inverse perovskite Ba3PbO, Sb_{Pb}, 1/7 substitution; vdW-DF (remark: doubtful: it includes the strain energy of another functional's geometry); ΔE_sub: -0.87 eV
Sc2Se (P63/mmc), S_{Se}, 1/8 substitution; r²SCAN+SOC; ΔE_sub: -0.57 eV
Ga4Al2P3Sb3 (P3m1), Ge_{Ga} (site 2 of 4), 1/12 substitution; PBEsol (remark: doubtful); ΔE_sub: 0.88 eV
Y2FeCo3Si4 (P-4m2), Cu substituting for Co (site 2 of 3), 1 in 12; SevenNet-l3i5 (machine-learned potential); ΔE_sub: 0.92 eV
HfNb2C3 (P-3m1), Zr_{Nb}, 1/8 substitution; PET-MAD-S 1.6 (machine-learned potential); ΔE_sub: -0.60 eV
Hf2Ta3Nb3C8 (C2/m), Ti substituting for Hf, 1 in 4; PBEsol; ΔE_sub: 0.08 eV
cubic spinel germanium(IV) nitride, Rh_{Ge} (4-fold site), 1/12 substitution; PET-OMat-S (machine-learned potential); ΔE_sub: 3.08 eV
CrTi3TaC5 (R3m), Hf_{Ti} (site 3 of 3), 1/12 substitution; r²SCAN+rVV10 (remark: doubtful: it includes the strain energy of another functional's geometry); ΔE_sub: 0.12 eV
Sn4Ge9Si3 (P1), P substituting for Ge (site 7 of 9), 1 in 18; HSE06 (remark: doubtful); ΔE_sub: 0.43 eV
Nb2MoNi (P4/mmm), Ta_{Nb}, 1/16 substitution; SevenNet-l3i5 (machine-learned potential) (remark: doubtful: the result may have an error that comes from the set-up or the analysis); ΔE_sub: -0.34 eV
Sc3CoIn3Ge2 (P31m), Pb substituting for Ge, 1 in 6; r2SCAN; ΔE_sub: 1.16 eV
Al2O3 (Pbcn), Au substituting for Al, 1 in 16; HSE06; ΔE_sub: 10.61 eV